Calculated properties

Q: What does SevenNet-l3i5 (machine-learned potential) give for Cu<sub>2</sub>LaO<sub>4</sub> (I4<sub>1</sub>/a)?
A: The bulk modulus B<sub>0</sub> is 140 GPa.